DFT results

MN15 run on Al3 As1 In1 P3 in No. 25, at 4.5 gigapascals finished: calculated min. direct gap = 3.359 eV
GGA-PBEsol run on Na2ZnO2 in R-3m finished: formation enthalpy = -1.12 eV/atom [expt.: Na2ZnO2 (phase not stated): formation enthalpy -188 kcal/mol, or -1.63 eV/atom (298 K)]
B3LYP run on Cd2 Ga1 Li1 S4 in No. 121, in the unit cell of LiZn2GaS4 finished: calculated min. direct gap = 3.822 eV
GGA-PBEsol run on C3 Ge2 Si4 Sn1 in No. 8 finished: electronic density of states near the Fermi level (within about 0.4 eV) = 0.135 states/eV per atom, highest Γ-point phonon frequency of the simulation cell = 758.1 cm-1, alloy formation enthalpy from the Imm2 parent compounds SnSi4Ge5 and SnSi4C5 = 276.0 meV/atom
HISS run on SrAu2AgZn2 in C2/m finished: calculated band-gap energy = 0.00 eV
r²SCAN+D3(BJ) run on As1 S2 in No. 12 (remark: without LO-TO splitting) finished: ω_max(Γ) = 489 cm-1
rMS-RPBEl run on TaNb2CN2 in Amm2 (remark: doubtful: it includes the strain energy of another functional's geometry) finished: formation enthalpy = -0.77 eV/atom
PET-OMAD-S (machine-learned potential) run on Hf3 Mo1 N4 in No. 139 finished: frequency of the lowest Γ-point optical mode (negative values denote imaginary frequencies) = -165.8 cm-1
LDA run on Cd2 Pb1 Se1 Te2 in No. 8, -0.75% uniaxial strain parallel to [010] finished: volume = 34.1 Å³ per atom
optB88-vdW run on Al2 B1 In1 N4 in No. 111, (001) in-plane biaxial strain of +3%, no out-of-plane cell relaxation finished: E_strained − E_unstrained = 25.01 meV/atom, average in-plane stress (σ_xx + σ_yy)/2 (tensile > 0) = 12.26 GPa
GGA-PBEsol run on Ni2SiO4 in Fd-3m, +0.8% biaxial strain in the (110) plane finished: calculated band-gap energy = 0.78 eV
GGA-PBEsol run on tetragonal SrSnO3 in I4/mcm finished: highest Γ-point phonon frequency of the simulation cell = 740.1 cm-1
optPBE-vdW run on Cd1 Mg1 Se1 Te1 in No. 24 finished: average electron effective mass = 0.13 m_0
DD-r²SCANH run on Be1 Cd1 S1 Se1 in No. 31 finished: calculated min. direct gap = 3.532 eV
WC run on ordered Na2Se0.5S0.5 in No. 123 finished: calculated band-gap energy = 2.21 eV
r²SCAN run on Cu3PS4 in Pmn21, -1.5% biaxial strain in the (010) plane, other dimensions held finished: frequency of the lowest Γ-point optical mode (negative values denote imaginary frequencies) = 67.30 cm-1, mean electronic dielectric constant ε_∞ = 8.689, static refractive index n(0) averaged over directions = 2.948
GGA-PBEsol run on Mo3 Ti1 in No. 71 finished: volume = 15.3 Å³ per atom
HSE run on Ag2 Au3 In1 in No. 187, +2.25% shear, axes [11-20] and [0001] finished: calculated band-gap energy = 0.00 eV
LDA run on Br3 Cl3 Cs2 In1 Na1 in No. 42 (remark: doubtful: the cell and its end members may not have kept one structure) finished: alloy formation enthalpy from the Fm-3m parent compounds Cs2NaInCl6 and Cs2NaInBr6 = 5.931 meV/atom
vdW-DF2 run on B1 Ir6 Y2 in No. 225 finished: formation enthalpy = -0.74 eV/atom
LDA run on In1 N1 Zr2 in No. 166 finished: formation enthalpy = -1.34 eV/atom
r²SCAN+D3(BJ) run on Ga6 S1 Se5 in No. 156 finished: volume = 24.0 Å³ per atom
GGA-PBEsol run on L12 AgCu3 in Pm-3m, on the lattice of PdCu3 finished: electronic density of states near the Fermi level (within about 0.2 eV) = 0.322 states/eV per atom
HSE run on Ga4 Mn1 in No. 229, -1% (111) biaxial strain finished: total magnetic moment per atom = 0.00 μ_B/atom